{"compound": "amorphous In-Zn oxide (In:Zn = 1:5)", "system": "Zn atom (neighbours O at 1.95, 1.96 and 2.03 Å; H at 1.68 Å; nearest metal Zn at 2.98 Å; 1.68 Å from the defect) at an O vacancy holding one H (charge +1; as H on metal; the missing O was bonded to 2 In and 2 Zn; nearest metals Zn at 1.9 Å, In at 2.2 Å, In at 2.4 Å, Zn at 2.7 Å and Zn at 3.6 Å)", "method": "r2SCAN", "remark": "not checked against measurements; a learned potential made the glass; without the cell's charged background, about 0.2 eV higher per unit of positive charge; with the core hole its sign may differ", "initial-state Zn 1s binding-energy shift (relative to its element's mean in the defect-free film) [eV]": 0.42, "initial-state Zn 1s binding-energy shift (relative to the same atom without the defect) [eV]": 0.60}
{"compound": "non-crystalline In–Ga–Zn oxide with [In]:[Ga]:[Zn] = 2:1:3", "system": "Zn atom (bonded to 4 O; 3.45 Å from the defect) at an O vacancy holding one H (charge -1; as H on metal; the missing O was bonded to 3 In; nearest metals In at 2.1 Å, In at 2.6 Å, In at 2.6 Å, Ga at 2.6 Å and Ga at 3.1 Å)", "method": "r2SCAN", "remark": "not checked against measurements; a learned potential made the glass; the structure isn't a minimum in HSE06; it may ionize in a larger cell; metals trap two of the electrons, and in HSE06 such forms are almost never as stable as charge +1; without the cell's charged background, about 0.2 eV higher per unit of positive charge; with the core hole its sign may differ", "initial-state Zn 1s binding-energy shift (relative to its element's mean in the defect-free film) [eV]": -0.31, "initial-state Zn 1s binding-energy shift (relative to the same atom without the defect) [eV]": -0.04}
{"compound": "amorphous In-Zn-O with In:Zn = 1:2", "system": "Zn atom (bonded to 4 O; 2.69 Å from the defect) at an O vacancy with one H 2.5 Å away (charge -1; as H on metal; the missing O was bonded to 1 In and 3 Zn; the metals nearest to the vacant site are In at 1.6 Å, Zn at 1.8 Å, Zn at 1.8 Å, Zn at 2.1 Å and In at 3.4 Å)", "method": "r2SCAN", "remark": "not checked against measurements; a learned potential made the glass; it may ionize in a larger cell; metals trap two of the electrons, and in HSE06 such forms are almost never as stable as charge +1; without the cell's charged background, about 0.2 eV higher per unit of positive charge; with the core hole its sign may differ", "initial-state Zn 1s binding-energy shift (relative to its element's mean in the defect-free film) [eV]": -0.16, "initial-state Zn 1s binding-energy shift (relative to the same atom without the defect) [eV]": -0.12}
{"compound": "amorphous In-Zn-O with In:Zn = 1:3", "system": "Zn atom (neighbours O at 1.94 and 1.99 Å; H at 1.59 and 1.74 Å; nearest metal Zn at 2.83 Å; 1.59 Å from the defect) at an O vacancy holding two H (charge 0; as two H on metals; the missing O was bonded to 4 Zn; nearest metals Zn at 1.7 Å, Zn at 2.0 Å, Zn at 2.5 Å, Zn at 3.1 Å and Zn at 3.4 Å)", "method": "r2SCAN", "remark": "not checked against measurements; a learned potential made the glass; includes a lasting rearrangement of the glass; with the core hole its sign may differ", "initial-state Zn 1s binding-energy shift (relative to its element's mean in the defect-free film) [eV]": 0.80, "initial-state Zn 1s binding-energy shift (relative to the same atom without the defect) [eV]": 1.01}
{"compound": "amorphous Ga-Zn-O with Ga:Zn = 2:1", "system": "Zn atom (bonded to 4 O; 3.61 Å from the defect) at interstitial H (charge +1; as a hydroxyl; nearest metals Ga at 2.4 Å, Zn at 2.5 Å, Ga at 2.5 Å, Ga at 2.6 Å and Zn at 3.3 Å)", "method": "r2SCAN", "remark": "not checked against measurements; a learned potential made the glass; without the cell's charged background, about 0.2 eV higher per unit of positive charge; with the core hole its sign may differ", "initial-state Zn 1s binding-energy shift (relative to its element's mean in the defect-free film) [eV]": 0.60, "initial-state Zn 1s binding-energy shift (relative to the same atom without the defect) [eV]": 0.14}
{"compound": "amorphous In-Ga-Zn oxide (In:Ga:Zn = 1:3:6)", "system": "Zn atom (bonded to 4 O; 2.77 Å from the defect) at interstitial H (charge +1; as a hydroxyl; nearest metals Zn at 2.3 Å, Zn at 2.4 Å, Zn at 2.8 Å, Zn at 2.9 Å and In at 2.9 Å)", "method": "r2SCAN", "remark": "not checked against measurements; a learned potential made the glass; without the cell's charged background, about 0.2 eV higher per unit of positive charge; with the core hole its sign may differ", "initial-state Zn 1s binding-energy shift (relative to its element's mean in the defect-free film) [eV]": 0.34, "initial-state Zn 1s binding-energy shift (relative to the same atom without the defect) [eV]": 0.28}
{"compound": "amorphous In-Zn oxide (In:Zn = 2:1)", "system": "Zn atom (bonded to 5 O; 2.53 Å from the defect) at interstitial H (charge -1; as a hydroxyl; nearest metals Zn at 2.4 Å, Zn at 2.5 Å, In at 2.7 Å, In at 2.8 Å and In at 3.0 Å)", "method": "r2SCAN", "remark": "not checked against measurements; a learned potential made the glass; metals trap two of the electrons, and in HSE06 such forms are almost never as stable as charge +1; includes a lasting rearrangement of the glass; without the cell's charged background, about 0.2 eV higher per unit of positive charge; with the core hole its sign may differ", "initial-state Zn 1s binding-energy shift (relative to its element's mean in the defect-free film) [eV]": -0.61, "initial-state Zn 1s binding-energy shift (relative to the same atom without the defect) [eV]": -0.36}
{"compound": "amorphous Ga-Zn oxide (Ga:Zn = 1:5)", "system": "Zn atom (bonded to 4 O; to 5 O without the defect; 2.77 Å from the defect) at interstitial H (charge -1; as H on metal; nearest metals Zn at 1.6 Å, Zn at 1.6 Å, Zn at 2.8 Å, Zn at 2.9 Å and Zn at 3.2 Å)", "method": "r2SCAN", "remark": "not checked against measurements; a learned potential made the glass; usually not the lowest form at this charge; includes a lasting rearrangement of the glass; without the cell's charged background, about 0.2 eV higher per unit of positive charge; with the core hole its sign may differ", "initial-state Zn 1s binding-energy shift (relative to its element's mean in the defect-free film) [eV]": 0.31, "initial-state Zn 1s binding-energy shift (relative to the same atom without the defect) [eV]": 0.12}
{"compound": "non-crystalline In–Ga–Zn oxide with [In]:[Ga]:[Zn] = 1:4:1", "system": "Zn atom (neighbours O at 1.88, 1.97, 2.01 and 2.09 Å; nearest metal Zn at 2.83 Å), defect-free, quenched sample 4", "method": "r2SCAN", "remark": "not checked against measurements; a learned potential made the glass", "initial-state Zn 1s binding-energy shift (relative to its element's mean in the defect-free film) [eV]": -0.08}
{"compound": "non-crystalline In–Ga–Zn oxide with [In]:[Ga]:[Zn] = 5:1:6", "system": "Zn atom (bonded to 4 O; 2.58 Å from the defect) at an O vacancy (charge +2; the missing O was bonded to 4 Zn; nearest metals Zn at 2.5 Å, Zn at 2.6 Å, Zn at 2.6 Å, Zn at 2.9 Å and Zn at 3.0 Å)", "method": "r2SCAN", "remark": "not checked against measurements; a learned potential made the glass; without the cell's charged background, about 0.2 eV higher per unit of positive charge; with the core hole its sign may differ", "initial-state Zn 1s binding-energy shift (relative to its element's mean in the defect-free film) [eV]": 0.26, "initial-state Zn 1s binding-energy shift (relative to the same atom without the defect) [eV]": 0.34}
{"compound": "amorphous Ga-Zn oxide (Ga:Zn = 1:2)", "system": "Zn atom (bonded to 4 O and 1 H; to 4 O without the defect; 1.85 Å from the defect) at an O vacancy with one H 2.8 Å away (charge -1; as H on metal; the missing O was bonded to 3 Ga; the metals nearest to the vacant site are Ga at 1.5 Å, Ga at 1.6 Å, Ga at 2.5 Å, Zn at 3.3 Å and Zn at 3.7 Å)", "method": "r2SCAN", "remark": "not checked against measurements; a learned potential made the glass; metals trap two of the electrons, and in HSE06 such forms are almost never as stable as charge +1; without the cell's charged background, about 0.2 eV higher per unit of positive charge; with the core hole its sign may differ", "initial-state Zn 1s binding-energy shift (relative to its element's mean in the defect-free film) [eV]": -0.19, "initial-state Zn 1s binding-energy shift (relative to the same atom without the defect) [eV]": -0.45}
{"compound": "amorphous Ga-Zn-O with Ga:Zn = 1:1", "system": "Zn atom (bonded to 4 O; 3.81 Å from the defect) at an O vacancy holding one H (charge +1; as H on metal; the missing O was bonded to 3 Ga; nearest metals Ga at 1.9 Å, Ga at 2.4 Å, Ga at 2.8 Å, Zn at 2.9 Å and Zn at 3.4 Å)", "method": "r2SCAN", "remark": "not checked against measurements; a learned potential made the glass; without the cell's charged background, about 0.2 eV higher per unit of positive charge; with the core hole its sign may differ", "initial-state Zn 1s binding-energy shift (relative to its element's mean in the defect-free film) [eV]": 0.01, "initial-state Zn 1s binding-energy shift (relative to the same atom without the defect) [eV]": 0.16}
{"compound": "amorphous In-Ga-Zn oxide (In:Ga:Zn = 10:1:1)", "system": "Zn atom (bonded to 4 O; 3.25 Å from the defect) at an O vacancy with one H 3.3 Å away (charge -1; as H on metal; the missing O was bonded to 2 Ga and 1 Zn; the metals nearest to the vacant site are Ga at 1.6 Å, In at 2.0 Å, Ga at 2.2 Å, Zn at 3.3 Å and In at 3.7 Å)", "method": "r2SCAN", "remark": "not checked against measurements; a learned potential made the glass; it may ionize in a larger cell; metals trap two of the electrons, and in HSE06 such forms are almost never as stable as charge +1; includes a lasting rearrangement of the glass; without the cell's charged background, about 0.2 eV higher per unit of positive charge; with the core hole its sign may differ", "initial-state Zn 1s binding-energy shift (relative to its element's mean in the defect-free film) [eV]": 0.25, "initial-state Zn 1s binding-energy shift (relative to the same atom without the defect) [eV]": -0.15}
{"compound": "amorphous In-Zn oxide (In:Zn = 5:1)", "system": "Zn atom (bonded to 4 O; 2.30 Å from the defect) at interstitial H (charge +1; as a hydroxyl; nearest metals Zn at 2.3 Å, In at 2.4 Å, In at 2.4 Å, In at 2.6 Å and In at 3.7 Å)", "method": "r2SCAN", "remark": "not checked against measurements; a learned potential made the glass; without the cell's charged background, about 0.2 eV higher per unit of positive charge; with the core hole its sign may differ", "initial-state Zn 1s binding-energy shift (relative to its element's mean in the defect-free film) [eV]": -0.04, "initial-state Zn 1s binding-energy shift (relative to the same atom without the defect) [eV]": 0.24}
{"compound": "non-crystalline In–Ga–Zn oxide with [In]:[Ga]:[Zn] = 3:2:1", "system": "Zn atom (bonded to 4 O; 3.75 Å from the defect) at interstitial H (charge -1; as H on metal; nearest metals Ga at 1.5 Å, In at 2.3 Å, Ga at 3.4 Å, Ga at 3.7 Å and Zn at 3.8 Å)", "method": "r2SCAN", "remark": "not checked against measurements; a learned potential made the glass; usually not the lowest form at this charge; includes a lasting rearrangement of the glass; without the cell's charged background, about 0.2 eV higher per unit of positive charge; with the core hole its sign may differ", "initial-state Zn 1s binding-energy shift (relative to its element's mean in the defect-free film) [eV]": -0.06, "initial-state Zn 1s binding-energy shift (relative to the same atom without the defect) [eV]": 0.33}
{"compound": "non-crystalline In–Ga–Zn oxide with [In]:[Ga]:[Zn] = 2:3:1", "system": "Zn atom (neighbours O at 1.88, 1.90, 1.94 and 2.31 Å; nearest metal In at 3.09 Å), defect-free, quenched sample 5", "method": "r2SCAN", "remark": "not checked against measurements; a learned potential made the glass", "initial-state Zn 1s binding-energy shift (relative to its element's mean in the defect-free film) [eV]": 0.38}
{"compound": "amorphous In-Zn-O with In:Zn = 1:1", "system": "Zn atom (bonded to 4 O; 3.45 Å from the defect) at an O vacancy holding one H (charge +1; as H on metal; the missing O was bonded to 1 In and 2 Zn; nearest metals Zn at 1.7 Å, Zn at 1.9 Å, In at 2.2 Å, Zn at 3.3 Å and Zn at 3.5 Å)", "method": "r2SCAN", "remark": "not checked against measurements; a learned potential made the glass; without the cell's charged background, about 0.2 eV higher per unit of positive charge; with the core hole its sign may differ", "initial-state Zn 1s binding-energy shift (relative to its element's mean in the defect-free film) [eV]": -0.16, "initial-state Zn 1s binding-energy shift (relative to the same atom without the defect) [eV]": 0.04}
{"compound": "non-crystalline In–Ga–Zn oxide with [In]:[Ga]:[Zn] = 3:1:2", "system": "Zn atom (bonded to 4 O; 3.24 Å from the defect) at interstitial H (charge +1; as a hydroxyl; nearest metals Zn at 2.4 Å, In at 2.5 Å, Zn at 2.7 Å, In at 2.8 Å and Ga at 2.8 Å)", "method": "r2SCAN", "remark": "not checked against measurements; a learned potential made the glass; without the cell's charged background, about 0.2 eV higher per unit of positive charge; with the core hole its sign may differ", "initial-state Zn 1s binding-energy shift (relative to its element's mean in the defect-free film) [eV]": 0.39, "initial-state Zn 1s binding-energy shift (relative to the same atom without the defect) [eV]": 0.04}
{"compound": "non-crystalline In–Ga–Zn oxide with [In]:[Ga]:[Zn] = 4:1:1", "system": "Zn atom (neighbours O at 1.82, 1.90 and 1.92 Å; nearest metal In at 3.01 Å; 2.4 Å from the defect) at an O vacancy (charge +2; the missing O was bonded to 2 In and 1 Zn; nearest metals In at 2.3 Å, Zn at 2.4 Å, In at 2.6 Å, Zn at 2.9 Å and In at 3.1 Å)", "method": "r2SCAN", "remark": "not checked against measurements; a learned potential made the glass; without the cell's charged background, about 0.2 eV higher per unit of positive charge; with the core hole its sign may differ", "initial-state Zn 1s binding-energy shift (relative to its element's mean in the defect-free film) [eV]": 0.82, "initial-state Zn 1s binding-energy shift (relative to the same atom without the defect) [eV]": 1.12}
{"compound": "amorphous In-Ga-Zn oxide (In:Ga:Zn = 1:1:4)", "system": "Zn atom (bonded to 4 O; 3.46 Å from the defect) at an O vacancy holding two H (charge 0; as two H on metals; the missing O was bonded to 1 In, 1 Ga and 2 Zn; nearest metals Ga at 1.8 Å, Zn at 2.1 Å, In at 2.4 Å, Zn at 2.6 Å and Ga at 3.3 Å)", "method": "r2SCAN", "remark": "not checked against measurements; a learned potential made the glass; with the core hole its sign may differ", "initial-state Zn 1s binding-energy shift (relative to its element's mean in the defect-free film) [eV]": -0.16, "initial-state Zn 1s binding-energy shift (relative to the same atom without the defect) [eV]": -0.02}
{"compound": "amorphous Ga-Zn-O with Ga:Zn = 5:1", "system": "Zn atom (with a share of the trapped electrons; neighbours O at 2.02, 2.02 and 2.03 Å; nearest metal Ga at 2.43 Å; 2.66 Å from the defect) at interstitial H (charge -1; as a hydroxyl; nearest metals Ga at 2.3 Å, Ga at 2.4 Å, Ga at 2.6 Å, Zn at 2.7 Å and Ga at 3.1 Å)", "method": "r2SCAN", "remark": "not checked against measurements; a learned potential made the glass; metals trap two of the electrons; without the cell's charged background, about 0.2 eV higher per unit of positive charge; with the core hole its sign may differ", "initial-state Zn 1s binding-energy shift (relative to its element's mean in the defect-free film) [eV]": 0.22, "initial-state Zn 1s binding-energy shift (relative to the same atom without the defect) [eV]": -0.05}
{"compound": "amorphous In-Ga-Zn oxide (In:Ga:Zn = 4:2:3)", "system": "Zn atom (bonded to 4 O; 2.72 Å from the defect) at an O vacancy (charge +2; the missing O was bonded to 1 In, 1 Ga and 1 Zn; nearest metals In at 2.3 Å, Zn at 2.7 Å, Zn at 2.7 Å, Ga at 3.2 Å and Ga at 3.4 Å)", "method": "r2SCAN", "remark": "not checked against measurements; a learned potential made the glass; includes a lasting rearrangement of the glass; without the cell's charged background, about 0.2 eV higher per unit of positive charge; with the core hole its sign may differ", "initial-state Zn 1s binding-energy shift (relative to its element's mean in the defect-free film) [eV]": 0.56, "initial-state Zn 1s binding-energy shift (relative to the same atom without the defect) [eV]": 0.20}